Computed values

Crystal & Space group & System & Method & Result \\
\hline
Ni2AgZn & Fm-3m, no. 225 & at 16 GPa & r2SCAN & min. optical phonon freq. at Γ (imag. as negative) 204.0 cm^-1 \\
Zr3Mo3N4 & R32 & - & PBEsol & min. optical phonon freq. at Γ (imag. as negative) 151.2 cm^-1; phonon resistivity ρ_ph perpendicular to c at T = 300 K 71.35 uOhm cm; c-axis electron-phonon resistivity at 300 K 58.69 uOhm cm; electron-phonon coupling strength λ 0.586; electron mean free path at 300 K 2.631 nm \\
LaCoH6 & R-3m, no. 166 & - & LDA & min. optical phonon freq. at Γ (imag. as negative) 107.1 cm^-1; one-third of the trace of the high-frequency dielectric tensor 8.757; orientationally averaged refractive index in the long-wavelength limit 2.959; signed birefringence (n_ε − n_ω) 0.050 \\
SnAuAgIn & I-4m2, no. 119 & - & r2SCAN & min. optical phonon freq. at Γ (imag. as negative) 39.81 cm^-1 \\